Computed values

crystal & symmetry & case & theory & computed smallest direct gap [eV] \\
\hline
vanadium molybdenum oxide (V$_2$MoO$_8$) & Cmm2, no. 35 & - & evGW0@r2SCAN & 2.932 \\
SnGe$_7$Si$_4$ & P1, no. 1 & (001)-plane biaxial strain: -1.6% & HSE06 & 1.247 \\
NbS2IBr & P-1 & on the lattice of NbSe2IBr & HSE06+D3(BJ) & 2.251 \\
AlBN$_2$ & R3m, no. 160 & P = 1.5 GPa & SCAN0 & 6.515 \\